DFT results

DFT-PBEsol run on gallium niobate [C2/m, #12], +1.5% (010) biaxial strain (remark: without LO-TO splitting) finished: highest phonon wavenumber at q = 0 (without LO–TO splitting) = 876 cm⁻¹
MACE-MPA-0 (machine-learned potential) run on strontium aluminate [Fd-3m, #227] (remark: without LO-TO splitting) finished: highest phonon wavenumber at q = 0 (without LO–TO splitting) = 745 cm⁻¹
rVV10 run on PtSBr2 [P2_1/m, #11], +2% (100) biaxial strain (remark: without LO-TO splitting) finished: highest phonon wavenumber at q = 0 (without LO–TO splitting) = 353 cm⁻¹
DFT (r2SCAN) run on rhombohedral double perovskite TaBiBa2O6, +1% (10-10) biaxial strain (remark: without LO-TO splitting) finished: highest phonon wavenumber at q = 0 (without LO–TO splitting) = 769 cm⁻¹
hybrid DFT (HSE06) run on Cr2Ta [Fd-3m, #227], (111)-plane biaxial strain: +2.25%, cell clamped out of plane (remark: without LO-TO splitting) finished: highest phonon wavenumber at q = 0 (without LO–TO splitting) = 381 cm⁻¹
PET-OMat-S (machine-learned potential) run on RhFeBaP2 [I-4m2, #119] (remark: without LO-TO splitting) finished: highest phonon wavenumber at q = 0 (without LO–TO splitting) = 383 cm⁻¹
DFT (r2SCAN) run on Ag2HgSiTe4 [I-42m, #121] (remark: without LO-TO splitting) finished: highest phonon wavenumber at q = 0 (without LO–TO splitting) = 344 cm⁻¹
hybrid DFT (HSE06) run on Zr2Se [P6_3/mmc, #194], (11-20)-plane biaxial strain: +1.5%, cell clamped out of plane (remark: without LO-TO splitting) finished: highest phonon wavenumber at q = 0 (without LO–TO splitting) = 235 cm⁻¹
hybrid DFT (HSE06) run on CrTa2Ti [P4/mmm, #123] (remark: without LO-TO splitting) finished: highest phonon wavenumber at q = 0 (without LO–TO splitting) = 253 cm⁻¹
DFT (r2SCAN) run on TiBaP2O8 [P-3m1, #164] (remark: without LO-TO splitting) finished: highest phonon wavenumber at q = 0 (without LO–TO splitting) = 1200 cm⁻¹
Stillinger-Weber (force field) run on Cd4Se3Te [R3m, #160] (remark: without LO-TO splitting) finished: highest phonon wavenumber at q = 0 (without LO–TO splitting) = 252 cm⁻¹
DFT (r2SCAN) run on RbCdSbBr3Cl3 [P1], +1.6% uniaxial strain along [100], other dimensions held (remark: without LO-TO splitting) finished: highest phonon wavenumber at q = 0 (without LO–TO splitting) = 224 cm⁻¹